Simulation summary

When dissociative electron capture by gaseous InCl2(AsH3) to give InCl(AsH3) + Cl⁻ is calculated with PBE0-D3(BJ)//ωB97X-D3(BJ) (remark: not checked against measurements), the Eth (thermochemical, 0 K) is -1.39 eV.
We ran ωB97X-D3(BJ) on the reactant complex of the gas-phase ligand exchange MoO2Br2 + SiH3N(CH3)2 → MoO2(N(CH3)2)Br + SiH3Br (singlet spin state) and found that its distance between the Si and Br atoms that become bonded in the reaction is 3.21 angstrom and its MBO of the Si–Br bond that forms in the reaction is 0.07.